Compound	Space group	Theory	Computed band gap [eV]
zirconium titanium sulfide (ZrTi<sub>3</sub>S<sub>8</sub>)	R-3m, #166	hybrid DFT (HSE06)	0.41
Pd2Ag3	C2/m	hybrid DFT (HSE06)	0.00